1. RaMn2P2 [I4/mmm]: DFT-r2SCAN formation energy per atom -1.0 eV atom⁻¹
2. LiLuW2O8 [P2/c, #13]: DFT-HSE06 calculated minimum vertical gap between the valence and conduction bands 5.24 eV
3. CuIn3P2Te2 [Cmm2, #35], neutral point defect V(Cu), Cu-rich: DFT-r2SCAN formation energy 0.9 eV
4. Zr5Al3N [P63/mcm, #193], (10-12) surface plane: DFT-r2SCAN E_surf 1.9 J m-2
5. ScV3O9 [P21/m], (10-1) surface: DFT-r2SCAN E_surf 0.5 J m-2
6. LiAuI4 [P21/c, #14]: r2SCAN+rVV10 shear modulus 9 GPa, Young's modulus E 22 GPa
7. Ca2ZrO4 [Pbam]: DFT-HSE06 (remark: without LO-TO splitting) highest phonon wavenumber at q = 0 (without LO–TO splitting) 661 cm⁻¹
8. Ac6NpO12 [R-3]: DFT-r2SCAN shear modulus 48 GPa, Young's modulus E 126 GPa
9. Bi2CdTiO6 [R3]: DFT-r2SCAN self-trapped electron level depth 1.28 eV, self-trapping energy of the electron polaron 0.49 eV, electron self-trapping energy at a metal or metalloid site 0.49 eV
10. Li24CoNb7O32 [Cm, #8]: DFT-r2SCAN density 3.93 g cm⁻³, E_compound − E_competing phases 20 meV atom⁻¹, atomization energy per atom 5.28 eV atom⁻¹
11. Pb2SiS6 [Ibam, #72]: DFT-HSE06 calculated band-gap energy 1.7 eV
12. Mn8Si [Fmm2, #42]: DFT-r2SCAN formation energy per atom -0.1 eV atom⁻¹
13. ZrB [R-3m]: r2SCAN+rVV10 mean atomic volume 14 A^3/atom
14. Mo3I8 [P-3m1, #164]: r2SCAN+rVV10 interlayer sliding barrier 2.69 meV/Å², interlayer sliding barrier (at the harder gap if there are two) 2.69 meV/Å²
15. Sr3W2O9 [C2/c, #15]: DFT-r2SCAN ε_elec from r2SCAN 4.23
16. Sr2InGe3 [P3m1, #156], (01-11) surface plane: DFT-r2SCAN E_surf 0.6 J m-2